O$_{12}$WY$_{6}$ in R$\bar{3}$ | HSE | formation energy -3.46 eV/atom; vs experimental value: formation enthalpy = -6694 kJ/mol
Y5CuTe4 in I4/m | r²SCAN | formation energy -1.29 eV/atom
In$_{3}$ZnZr$_{2}$ in I$\bar{4}$m2 | r2SCAN+rVV10 | formation energy -0.40 eV/atom
Ruddlesden-Popper Ba$_{2}$O$_{4}$Sn | HSE06+D3 | formation energy -2.58 eV/atom
MgSnTe$_{4}$Tl$_{2}$ in I$\bar{4}$2m | r2SCAN+rVV10 | formation energy -0.51 eV/atom
O$_{8}$Ru$_{2}$Sr in R$\bar{3}$ | r²SCAN | formation energy -1.28 eV/atom
Cu$_{2}$NaTe$_{2}$ in P$\bar{3}$m1 | optB86b-vdW | formation energy -0.30 eV/atom
Nd5Pd2O12 in C2/m | r²SCAN | formation energy -2.60 eV/atom
N$_{4}$Sc$_{2}$Zr$_{3}$ in C2/m | r²SCAN | formation energy -1.83 eV/atom
Mo$_{3}$Nb$_{4}$Ti in Pmmm | r²SCAN | formation energy -0.09 eV/atom
Mn$_{3}$SiW$_{2}$ in P6$_{3}$/mmc | r²SCAN | formation energy -0.14 eV/atom
AgMg2GaS4 in Pmn21 | r2SCAN+rVV10 | formation energy -1.13 eV/atom
SbSe$_{4}$Te in P$\bar{1}$ | r2SCAN+rVV10 | formation energy 0.01 eV/atom
Ag$_{2}$GeHgS$_{3}$Te in P1 | r2SCANh | formation energy -0.27 eV/atom
inverse spinel In$_{2}$MgO$_{4}$ in Imma | r2SCAN+rVV10 | formation energy -2.20 eV/atom
Rh$_{3}$Te$_{2}$ in Cmcm | r²SCAN | formation energy -0.29 eV/atom
K4ThO4 in P-1 | r²SCAN | formation energy -2.17 eV/atom
Cd$_{3}$STe$_{2}$ in Cc | HSE06+D3 | formation energy -0.55 eV/atom
RbAlTe2 in I4/mcm | r2SCAN+rVV10 | formation energy -0.96 eV/atom
AlSbTeZn in R3m | HSEsol | formation energy -0.41 eV/atom
BaBiLa in I4/mmm | r2SCAN+rVV10 | formation energy -0.96 eV/atom
B$_{2}$Fe$_{5}$ in Cmmm | r2SCAN+rVV10 | formation energy -0.20 eV/atom
CuMg2AlS4 in I-42m | r²SCAN | formation energy -1.29 eV/atom
AlBaFO$_{4}$Sr$_{2}$ in I4/mcm | r²SCAN | formation energy -3.36 eV/atom
As$_{3}$Ba in C2/m | r²SCAN | formation energy -0.78 eV/atom
SrPdTeO6 in P312 | HSE | formation energy -1.36 eV/atom
AgAlCd$_{2}$S$_{2}$Se$_{2}$ in Cm | r2SCAN+rVV10 | formation energy -0.71 eV/atom
Cu3Au-type InSc$_{3}$ | r²SCAN | formation energy -0.36 eV/atom
Cr8O21 in P1 | r²SCAN | formation energy -1.82 eV/atom; vs experimental value: Cr8O21 (P-1): formation enthalpy = -4743.6 kJ/mol (298 K)
Al$_{2}$As$_{4}$MgSn in I$\bar{4}$2m | HSEsol | formation energy -0.48 eV/atom
RhSnY in P$\bar{6}$2m | r²SCAN | formation energy -0.95 eV/atom
Al3BN4 in Pmn21 | r²SCAN | formation energy -1.40 eV/atom